First-principles data

r2SCAN meta-GGA run on cubic Sr₂OsH₆ [Fm3̄m] finished: density = 5.58 g/cm³, energy above competing phases = -191 meV/atom, cohesive energy = 3.55 eV/atom
r2SCAN meta-GGA run on tetragonal NdNiSb₂ [P4/nmm] finished: density = 7.85 g/cm³, energy above competing phases = 43 meV/atom, states at Fermi level = 0.58 per eV per atom
r2SCAN meta-GGA run on MnFe4B2P [I4/mcm] finished: density = 7.05 g/cm³, energy above competing phases = 38 meV/atom, cohesive energy = 5.03 eV/atom, states at Fermi level = 0.58 per eV per atom
r2SCAN meta-GGA run on orthorhombic Ca₃VO₆ [Cmc2₁] finished: density = 3.15 g/cm³, energy above competing phases = 68 meV/atom, cohesive energy = 5.72 eV/atom
DFT (PBEsol) run on cubic ScZr₃N [Pm3̄m] finished: density = 6.00 g/cm³, energy above competing phases = 63 meV/atom, states at Fermi level = 0.94 per eV per atom
r2SCAN+rVV10 run on BeAl2S4 [I-42m] finished: density = 2.39 g/cm³, energy above competing phases = -2 meV/atom, cohesive energy = 4.63 eV/atom
r2SCAN meta-GGA run on tetragonal Sc₃TiNi₄ [P4/mmm] finished: density = 5.76 g/cm³, energy above competing phases = 23 meV/atom, cohesive energy = 4.86 eV/atom, states at Fermi level = 0.64 per eV per atom
r2SCAN+rVV10 run on trigonal AlSiCN [P3m1] finished: density = 3.25 g/cm³, energy above competing phases = 39 meV/atom, cohesive energy = 6.23 eV/atom